Simulation summary

1. hydroxylated monoclinic ZrO2(-111), with 4.5 bridging OH per nm², band of the Zr-O stretch of O bonded to Mo and three Zr (mixed with the Mo-O stretch of O bonded to Mo and three Zr; Zr-O stretch of O bonded to Mo and Zr; one mode per cell) at the reacting site after the step O-H* + MoO2Cl2 → O-MoO2Cl* + HCl, 1.3 nm² cell: PBEsol (remark: such values missed their lab check in r2SCAN+rVV10; the product may have lower forms; less sure, as it couples to atoms that were held) ν̃_harm 513 cm-1
2. adsorbed AlClF2 on Al/Ru-terminated RuAl(110): optB88-vdW//rev-vdW-DF2 (remark: the same calculation in rev-vdW-DF2 missed its lab check; some starts fell apart, so it may be short-lived) energy of adsorption (negative = exothermic) -2.03 eV, formation energy ΔE_f with respect to solid aluminum and gaseous HCl, HF and H2 -5.84 eV